DFT results

O₆SiSnZn₂ in R3, rhombohedral by DFT (PBE) => average electron effective mass 0.24 m_e
disilicon dinitride oxide in Cmc2₁, orthorhombic by DFT (r2SCAN) => average electron effective mass 0.45 m_e
AlAs₂Ga₂P in Pm, monoclinic by DFT (PBEsol) (remark: doubtful) => average electron effective mass 0.17 m_e
Ga4Te2SeS in P3m1 by DFT-LDA => average electron effective mass 0.15 m_e
bromine trifluoride in Cmc2₁, orthorhombic by PBEsol+D3 => average electron effective mass 1.49 m_e
C₂SiZr in P3m1, trigonal by DFT (PBEsol) (remark: doubtful) => average electron effective mass 0.64 m_e
Mg2SnGeO6 in R3, +1% uniaxial strain along [11-20] by r²SCAN+rVV10 => average electron effective mass 0.32 m_e
zirconium titanate in P2/c, monoclinic by DFT (PBE) => average electron effective mass 0.74 m_e
lithium niobate in C2/m, monoclinic, +1% uniaxial deformation along [010], cell otherwise fixed by DFT-LDA (remark: doubtful) => average electron effective mass 3.21 m_e
Ba2ZrTiO6 in Pmm2 by WC => average electron effective mass 0.70 m_e
AlAs₂Sc in P3m1, trigonal by LDA (VWN) => average electron effective mass 0.73 m_e
14H-silicon carbide, +0.5% (10-10) biaxial strain by GFN1-xTB (tight binding) (remark: doubtful) => average electron effective mass 0.63 m_e [expt.: unstrained SiC (phase not stated): electron mass = 0.6 m_e (mean value)]
SnPtS4 in P2/m by PBE+D3(BJ) => average electron effective mass 0.48 m_e
Al₂GaN₃ in P3m1, trigonal by GLLB-SC => average electron effective mass 0.27 m_e
GeN₈Si₅ in Cc, monoclinic, +1% (001) biaxial strain by DFT (r2SCAN) => average electron effective mass 0.49 m_e
MnNa₂Sb₂Zn in P-4m2, tetragonal by DFT (PBE) => average electron effective mass 0.22 m_e
CaO₆SrTi₂ in P4/mmm, tetragonal, with the lattice vectors of SrCaHf₂O₆ by DFT (PBE) => average electron effective mass 0.64 m_e
AlN₄Sc₃ in Cm, monoclinic by DFT (PBEsol) (remark: doubtful: it relaxed to a cell whose proportions differ from the given one's by over 8%) => average electron effective mass 0.44 m_e
Na3LiO2 in Pn-3m by WC => average electron effective mass 0.38 m_e
MoS₂Se₂W in P3m1, trigonal, under 0.5 GPa pressure by GFN1-xTB (tight binding) => average electron effective mass 1.22 m_e
2H-YCuO2 in P63/mmc, at 3 GPa by DFT-LDA => average electron effective mass 0.71 m_e
Na2GeO3 in Cmc21 by DFT (PBEsol) => average electron effective mass 0.42 m_e
GeO₈Si₃ in Pmmm, orthorhombic, +1.6% (001) biaxial strain by DFT (PBEsol) => average electron effective mass 0.39 m_e
Ge₃N₈Si₃ in Pm, monoclinic, +0.75% (001) biaxial strain by DFT (r2SCAN) => average electron effective mass 0.36 m_e